Calculated properties

compound & symmetry & case & functional & remark & result \\
\hline
Al (aluminum) & - & vacancy-assisted diffusion of substitutional Ge on Al sites, path: the lowest for long-range travel & RPBE & the same calculation in PBEsol missed its lab check & migration volume (positive if pressure raises the barrier) 3.6 Å³; slope of the migration barrier with tensile biaxial strain in the (111) plane (minimum over orientations) -23 meV/%; slope of the migration barrier with tensile biaxial strain in the (111) plane (maximum over orientations) -7 meV/%; slope of the migration barrier with tensile strain under uniaxial stress along [100] (minimum over orientations) -35 meV/%; slope of the migration barrier with tensile strain under uniaxial stress along [100] (maximum over orientations) 10 meV/% \\
cubic diamond (carbon) & - & H hopping between interstitial positions, path: the lowest for long-range travel, charge -1 & PBEsol & the same calculation in r2SCAN missed its lab check & migration volume (positive if pressure raises the barrier) -0.6 Å³; slope of the migration barrier with tensile biaxial strain in the (001) plane (minimum over orientations) -21 meV/%; slope of the migration barrier with tensile biaxial strain in the (001) plane (maximum over orientations) 127 meV/%; slope of the migration barrier with tensile strain under uniaxial stress along [110] (minimum over orientations) -134 meV/%; slope of the migration barrier with tensile strain under uniaxial stress along [110] (maximum over orientations) 114 meV/% \\
α-Al2O3 & R-3c & Zn migration by the vacancy mechanism, path: the lowest for long-range travel along one line, on Al's site, paired with a vacancy of Al, charge -4 & PBEsol & the pair may not be bound; a rival form or path lies close; not checked against measurements & migration volume (positive if pressure raises the barrier) 4.1 Å³; slope of the migration barrier with tensile biaxial strain in the (001) plane -140 meV/%; slope of the migration barrier with tensile strain under uniaxial stress along [100] (minimum over orientations) -148 meV/%; slope of the migration barrier with tensile strain under uniaxial stress along [100] (maximum over orientations) 39 meV/% \\
rhombohedral lanthanum aluminate & No. 167 & H hopping between interstitial positions, path: the lowest for long-range travel, charge +1 & r²SCAN & rough, as the host's stress is far from linear; a rival form or path lies close; an unconfirmed saddle; not checked against measurements & migration volume (positive if pressure raises the barrier) 0.7 Å³; slope of the migration barrier with tensile biaxial strain in the (001) plane -11 meV/%; slope of the migration barrier with tensile strain under uniaxial stress along [100] (minimum over orientations) -80 meV/%; slope of the migration barrier with tensile strain under uniaxial stress along [100] (maximum over orientations) 46 meV/% \\
zinc blende SiGe & No. 216 & Sn hopping between interstitial positions, an ordered alloy, path: the lowest for long-range travel, charge 0 & HSE06 & a rival form or path lies close; not checked against measurements & migration volume (positive if pressure raises the barrier) -0.6 Å³; slope of the migration barrier with tensile biaxial strain in the (001) plane (minimum over orientations) -42 meV/%; slope of the migration barrier with tensile biaxial strain in the (001) plane (maximum over orientations) 31 meV/%; slope of the migration barrier with tensile strain under uniaxial stress along [110] (minimum over orientations) -112 meV/%; slope of the migration barrier with tensile strain under uniaxial stress along [110] (maximum over orientations) 84 meV/% \\
HfZrO₄ (HZO) & No. 7 & C hopping between interstitial positions, an ordered alloy, path: the lowest for long-range travel along one line, charge -2 & PBEsol & a rival form or path lies close; not checked against measurements & migration volume (positive if pressure raises the barrier) -2.6 Å³; slope of the migration barrier with tensile biaxial strain in the (001) plane -36 meV/%; slope of the migration barrier with tensile strain under uniaxial stress along [100] -24 meV/% \\
ferroelectric orthorhombic hafnium oxide & - & Al hopping between interstitial positions, path: the lowest for long-range travel along one line, charge +1 & r²SCAN & energies and stresses disagree on it; not checked against measurements & migration volume (positive if pressure raises the barrier) 1.9 Å³ \\
monoclinic zirconia & - & vacancy-assisted diffusion of substitutional Ti on Zr sites, path: the lowest for long-range travel along one line, charge -4 & HSE06 & a rival form or path lies close; not checked against measurements & migration volume (positive if pressure raises the barrier) 1.9 Å³; slope of the migration barrier with tensile biaxial strain in the (001) plane -125 meV/%; slope of the migration barrier with tensile strain under uniaxial stress along [100] -10 meV/% \\
C54 titanium disilicide & - & vacancy-assisted diffusion of substitutional Al on Ti sites, path: the lowest for long-range travel within one plane & PBEsol & a rival form or path lies close; not checked against measurements & migration volume (positive if pressure raises the barrier) 8.8 Å³; slope of the migration barrier with tensile biaxial strain in the (001) plane -147 meV/%; slope of the migration barrier with tensile strain under uniaxial stress along [100] -32 meV/% \\
GaN (gallium nitride) & - & vacancy-assisted diffusion of substitutional Si on Ga sites, path: the lowest for long-range travel within one plane, charge -2 & HSE06 & a rival form or path lies close; not checked against measurements & migration volume (positive if pressure raises the barrier) -4.8 Å³; slope of the migration barrier with tensile biaxial strain in the (001) plane 67 meV/%; slope of the migration barrier with tensile strain under uniaxial stress along [100] (minimum over orientations) -28 meV/%; slope of the migration barrier with tensile strain under uniaxial stress along [100] (maximum over orientations) 125 meV/% \\
alpha-quartz SiO2 & P3221 & Pt migration by the interstitial mechanism, path: the lowest for long-range travel along one line, charge 0 & PBEsol & a rival form or path lies close; not checked against measurements & migration volume (positive if pressure raises the barrier) -0.5 Å³; slope of the migration barrier with tensile biaxial strain in the (001) plane -10 meV/%; slope of the migration barrier with tensile strain under uniaxial stress along [100] (minimum over orientations) -16 meV/%; slope of the migration barrier with tensile strain under uniaxial stress along [100] (maximum over orientations) 8 meV/% \\
β-silicon nitride & - & P hopping between interstitial positions, path: the lowest for long-range travel along one line, charge +1 & DD-r2SCAN & a rival form or path lies close; not checked against measurements & migration volume (positive if pressure raises the barrier) -0.1 Å³; slope of the migration barrier with tensile biaxial strain in the (001) plane -22 meV/%; slope of the migration barrier with tensile strain under uniaxial stress along [100] (minimum over orientations) -56 meV/%; slope of the migration barrier with tensile strain under uniaxial stress along [100] (maximum over orientations) 34 meV/% \\
Ru (ruthenium) & - & vacancy-assisted diffusion of substitutional Sn on Ru sites, path: the lowest for long-range travel & PBEsol & a rival form or path lies close; this method missed its lab check & migration volume (positive if pressure raises the barrier) 2.7 Å³; slope of the migration barrier with tensile biaxial strain in the (001) plane -66 meV/%; slope of the migration barrier with tensile strain under uniaxial stress along [100] (minimum over orientations) -68 meV/%; slope of the migration barrier with tensile strain under uniaxial stress along [100] (maximum over orientations) 63 meV/% \\
body-centered cubic tantalum & - & O hopping between interstitial positions, path: the lowest for long-range travel & PBEsol & this method missed its lab check & migration volume (positive if pressure raises the barrier) 2.8 Å³; slope of the migration barrier with tensile biaxial strain in the (110) plane (minimum over orientations) -45 meV/%; slope of the migration barrier with tensile biaxial strain in the (110) plane (maximum over orientations) -15 meV/%; slope of the migration barrier with tensile strain under uniaxial stress along [100] (minimum over orientations) -23 meV/%; slope of the migration barrier with tensile strain under uniaxial stress along [100] (maximum over orientations) 17 meV/% \\
Au (gold) & - & Au vacancy hopping, path: a nearest-neighbour hop & PBEsol & this method missed its lab check & migration volume (positive if pressure raises the barrier) 2.7 Å³; slope of the migration barrier with tensile biaxial strain in the (111) plane (minimum over orientations) -27 meV/%; slope of the migration barrier with tensile biaxial strain in the (111) plane (maximum over orientations) -11 meV/%; slope of the migration barrier with tensile strain under uniaxial stress along [100] (minimum over orientations) -53 meV/%; slope of the migration barrier with tensile strain under uniaxial stress along [100] (maximum over orientations) 23 meV/% \\
MnP-type nickel monosilicide & - & O hopping between interstitial positions, path: the lowest for long-range travel along one line & RPBE & a rival form or path lies close; not checked against measurements & migration volume (positive if pressure raises the barrier) -1.7 Å³; slope of the migration barrier with tensile biaxial strain in the (001) plane -58 meV/%; slope of the migration barrier with tensile strain under uniaxial stress along [100] -38 meV/% \\